Simulation summary

According to ωB97M-V//ωB97X-D3(BJ), gaseous Fe(CO) (name: carbonyliron) (remark: a ground state's spin is unsure; spin-contaminated; the neutral has a lower form) has a change in the anion's energy on relaxing from the neutral's geometry of -0.06 eV. According to r²SCAN+rVV10, one Pd atom on free-standing monolayer 1H-MoSe2 with one Se vacancy in the upper face (remark: not checked against measurements) has a barrier to pass through the sheet from where it lands (from above) of 4.77 eV and a barrier to pass through the sheet from where it lands (from below) of 2.60 eV. According to r²SCAN+rVV10//rev-vdW-DF2, the MoO₂F adsorbate on Mo(110) (remark: the same calculation in rev-vdW-DF2 missed its lab check on binding energies) has a harmonic free energy of adsorption at 10 Pa (200 °C) of -4.29 eV, a harmonic free energy of adsorption at 10 Pa (300 °C) of -4.01 eV and a harmonic free energy of adsorption at 10 Pa (400 °C) of -3.73 eV. At the scalar-relativistic ωB97M-V level, the isolated neutral Be–Hg diatomic system (lowest electronic state found, head-on collision, vs. center-of-mass energy) (remark: not checked against measurements) shows a distance of closest approach (at 1000 eV) of 0.4004 Å and a distance of closest approach (at 3000 eV) of 0.256 Å. At the r²SCAN+rVV10 level, a 2-atom Fe cluster on monolayer MoS2 (unreacted with the surface) (remark: this method missed its lab check; rests on an intact structure that is metastable against reacting with the surface) shows an energy of the heaped or upright form less the flat-lying form of 0.52 eV. According to r²SCAN-D4//ωB97X-D3(BJ), the reaction BF₂(NH₃)(g) + e⁻ → BF(NH₃)(g) + F⁻(g) (remark: not checked against measurements; a ligand is only loosely held, with no true bond) has a thermochemical threshold energy at 0 K of 2.69 eV. According to RPBE//PBE0-D3(BJ), the gas-phase reaction cyclo[CH2CH2CH2CH2CH2CH2CH2CH2] → cyclo[CH2CH2CH2CH2CH2CH2CHCH] + H2 (remark: the same calculation in ωB97M-V missed its lab check on main-group barriers) has an activation enthalpy at 298 K (one step) of 435.5 kJ/mol. According to DFT-PBEsol, the band of the torsion of OH bonded to Si (one mode per cell) at the reacting site before the step O-SiHCl2* + H2O → O-SiHCl(OH)* + HCl (earlier: SiHCl3 binds at O-H and loses Cl as HCl) on amorphous SiO₂ slab bearing 4.1 OH per square nanometer of surface (cell area 1.5 nm²) (remark: not checked against measurements; one small patch, and a learned potential made the glass; less sure, as it couples to atoms that were held) has an infrared intensity (per cell, field normal to the surface) of 2.4 km/mol. At the r²SCAN+rVV10 level, the reaction Ta(NtBu)(NMe2)3 → C10H26N4Ta* + H* (by C-H scission; Ta(NtBu)(NMe2)3 = (tert-butylimido)tris(dimethylamido)tantalum) at a full inhibitor layer of aniline (bound by aniline → C6H6N* + ½ H2; 2.0 per nm²) on bare (110) face of tungsten (1.48 nm² supercell) (remark: not checked against measurements) shows a transition-state energy (relative to the separated reactants) of -0.58 eV, an activation barrier (from the adsorbed state) of 0.57 eV, a shift of the transition-state energy by the inhibitor (inhibited less uninhibited surface, each at its best site) of 3.45 eV and a reaction energy (from the separated reactants to the adsorbed products) of -1.49 eV. According to ωB97M-V//ωB97X-D3(BJ), gaseous Rh(SiH3) (name: (silyl)rhodium) has a Si 3p share of the orbital emptied by vertical ionization of 37 %, a Rh 5s share of the orbital emptied by vertical ionization of 34 %, a Rh 4d share of the orbital emptied by vertical ionization of 18 %, a share of the orbital emptied by vertical ionization that lies outside the free atoms' occupied shells of 4 % and a root-mean-square radius of the orbital emptied by vertical ionization of 1.8 Å. At the TASK on r²SCAN geometries level, monoclinic β-Ga₂O₃ (C2/m) with 4.17% of the Ga atoms replaced by Zr (1.6×10²¹ cm⁻³) (r2SCAN cell dimensions of the dopant-free crystal, periodic neutral dopants on 6-coordinate sites with O ligands, local point group m, spin-orbit effects excluded) (remark: not checked against measurements) shows a band velocity relative to the undoped band's (corrected for the array's band folding, at the Fermi surface) of 0.98, a spectral weight kept by the unfolded band (at the Fermi surface) of 95 %, a share of the band on Zr (at the Fermi surface) of 1.4 % and a share of the band on the replaced atom before doping (at the Fermi surface) of 2.1 %. At the rev-vdW-DF2 level, CH₃Cl(ads) on TiN(100) with N/Ti termination shows a shortest bond from adsorbate Cl to surface Ti of 2.75 Å, a longest C-H bond length within the adsorbate of 1.10 Å and a C-Cl bond length within the adsorbate of 1.80 Å. At the PBE0-D3(BJ)/SMD//B3LYP-D4 with no outer waters level, the reaction of [GeF₂(OH)₄]²⁻ with HF in water to give [GeF₃(OH)₃]²⁻ and H₂O (remark: not checked against measurements, and ωB97M-V/SMD's mean absolute error on binding constants is 8.1 log units) shows a log10 of the equilibrium constant at 25 °C of 10.4. At the DFT-r2SCAN level, an In atom (bonded to 4 O and 1 H; to 5 O without the defect; 1.90 Å from the defect) at interstitial H (charge -1; as H on metal; nearest metals In at 1.8 Å, In at 1.9 Å, Ga at 3.1 Å, Ga at 3.2 Å and Zn at 3.4 Å) in amorphous form of InGaZnO₄ (remark: such values missed their lab check, which had only other elements; a learned potential made the glass; usually not the lowest form at this charge; includes a lasting rearrangement of the glass) shows a quadrupole coupling C_Q of ¹¹⁵In of 201 MHz and a field-gradient asymmetry η of 0.30. At the CCSD(T)//ωB97X-D3(BJ) level, the gas-phase electron-impact dissociative ionization e + Si(SH)₄ → Si(SH)₃⁺ + SH + 2e (remark: not checked against measurements) shows a thermochemical threshold energy at 0 K of 10.36 eV. According to RPBE//rev-vdW-DF2, the reaction 2 RuCp2(g) + 3 SiH2I2(g) → Ru2Si3(s) + 10 C2H2(g) + 3 H2(g) + 3 I2(g) (remark: this method missed its lab check, putting depositions too far uphill) has an electronic reaction energy of 20.28 eV, a reaction free energy with each gas at 1 bar (200 °C) of 11.18 eV, a reaction free energy with each gas at 1 bar (300 °C) of 9.49 eV and a reaction free energy with each gas at 1 bar (400 °C) of 7.78 eV.